First-principles data

With HSE06 hybrid DFT, we obtain for interstitial N in galena (PbS) [Fm-3m] (remark: a lower state may be missing; spin-orbit coupling matters here, and is left out; a charge may not be stable; a less sure level; this method missed its lab check) a transition level above valence band (+1/0) of 0.02 eV, a transition level below conduction band (+1/0) of 0.79 eV, a transition level above valence band (0/-1) of 0.12 eV and a transition level below conduction band (0/-1) of 0.69 eV. Calculations on a surface Ru atom (bonded to H and 9 Ru; level with the adsorbate-free surface's top heavy atom) beside intact adsorbed Zr(NEtMe)4 on bare Ru(0001) (coverage 0.63 per nm²) with PBEsol ΔSCF on r2SCAN+rVV10 geometries (remark: its lab check passed, but had no case like this) yield a core-level Ru 3d5/2 binding energy (from the Fermi level, calibrated to one measured line) of 279.71 eV and a core-level Ru 3d5/2 binding-energy shift (relative to the substrate's own line) of -0.28 eV. With PBEsol on HSE06 geometries, we obtain for the carbon-carbon pair (CO–CO) in corundum (aluminium oxide) (charge -1, spin 1/2, about C1 symmetry, nucleus: Al with 5 O at 1.85 to 2.05 Å and 1 C at 1.94 Å, 1.94 Å from the atom with the most spin) (remark: the isotropic part lacks core polarization) an isotropic ²⁷Al hyperfine coupling a of -14.0 MHz and an axial ²⁷Al hyperfine coupling b (A∥ = a + 2b) of 2.04 MHz. With PBEsol + defect scattering theory, we obtain for one added atom of chlorine in orthorhombic nickel monosilicide [Pnma, #62] (occupying a Si site after displacing its Si atom) (remark: not checked against measurements; less reliable, as a host atom has left its site; another form has nearly the same energy) a residual resistivity in the dilute limit (averaged over directions) of 51.0 μΩ cm per at.%. Calculations on the zirconium-nitrogen pair (ZrSc–NO) in cubic scandium(III) oxide [Ia-3, #206] (charge -2, on the Sc site with 6 O at 2.08 to 2.16 Å, atom: Zr with 5 O at 2.08 to 2.38 Å and 1 N at 2.10 Å, part of the defect) with r2SCAN meta-GGA yield a Bader charge of Zr (ground state) of 1.95 e. Calculations on a single Ag adatom on bare rutile TiO2(110) with transition-state theory on PBEsol with r2SCAN+rVV10's prefactor (remark: the same calculation in r2SCAN+rVV10 missed its lab check on barriers; the search for paths was incomplete; a saddle lies slightly off the traced path; depends on the slab's thickness) yield a rate per path of hopping in the easiest direction (25 °C) of 2.8e+08 s⁻¹, a rate per path of hopping in the easiest direction (100 °C) of 1.4e+09 s⁻¹, a rate per path of hopping in the easiest direction (250 °C) of 9.2e+09 s⁻¹ and a rate per path of hopping in the easiest direction (400 °C) of 2.6e+10 s⁻¹. With r2SCAN-D4//ωB97X-D3(BJ), we obtain for the gas-phase dissociative ionization e⁻ + Co(vtms)(CO)2(NO) → Co(CO)2(NO)⁺ + SiMe3(vinyl) + 2 e⁻ (vtms: vinyltrimethylsilane) (remark: not checked against measurements) a thermochemical threshold energy at 0 K of 9.60 eV. With PBE0-D3(BJ)//ωB97X-D3(BJ), we obtain for the gas-phase dissociative ionization e⁻ + ScH(OiPr)2 → Sc(OiPr)2⁺ + H + 2 e⁻ (remark: not checked against measurements) a thermochemical threshold energy at 0 K of 8.43 eV. With harmonic transition-state theory on r2SCAN+rVV10//rev-vdW-DF2, we obtain for CH2NC* → CH2* + CN* on the Si/Ti-terminated C54-TiSi2(131) surface, indexed with a < b < c (remark: the same calculation in rev-vdW-DF2 missed its lab check on barriers) a log10 of the forward rate constant in s⁻¹ (200 °C) of 2.5, a log10 of the forward rate constant in s⁻¹ (300 °C) of 4.3, a log10 of the forward rate constant in s⁻¹ (400 °C) of 5.5 and a log10 of the backward rate constant in s⁻¹ (300 °C, per site at unit coverages) of -4.5. Calculations on the intermediate in the aqueous cleavage of the Si-N bond of Si(CH2SiH3)(OH)2-NHSiH3 (a cluster model of SiCN) by HF with H3PO4 (3 further explicit waters, etchant at 1 mol/L, its parts already together, associative path; at this point: adduct) with ωB97M-V/SMD//B3LYP-D4 yield a Si-N Wiberg bond order (bond to the leaving group) of 0.39, an intrinsic atomic orbital charge on the central Si of 1.79 e, an intrinsic atomic orbital charge on the leaving N of -0.94 e and a Si-F Wiberg bond order (new bond) of 0.51. Calculations on gaseous TiCl3(Me-amd) (name: trichloro(N,N'-dimethylacetamidinato)titanium) with binary-encounter-Bethe (BEB) theory on G0W0 levels//ωB97X-D3(BJ) (remark: not checked against measurements) yield an electron-impact ionization rate coefficient (Maxwellian electrons, kT = 2 eV) of 6.9e-16 m³/s, an electron-impact ionization rate coefficient (Maxwellian electrons, kT = 3 eV) of 5.9e-15 m³/s, an electron-impact ionization rate coefficient (Maxwellian electrons, kT = 5 eV) of 3.9e-14 m³/s and an electron-impact ionization rate coefficient (Maxwellian electrons, kT = 10 eV) of 2e-13 m³/s. Calculations on interstitial Sb in amorphous Ta2N (relaxed from the largest voids, site-averaged) with r2SCAN meta-GGA (remark: this method missed its lab check; a learned potential made the glass; other atoms move most in some hops; an estimate, as the glass settled further at some sites; some hops don't start from their lowest state; single hops understate the barrier to diffusion) yield a solution energy at the easiest hop's saddle (against bulk Sb) of 2.76 eV.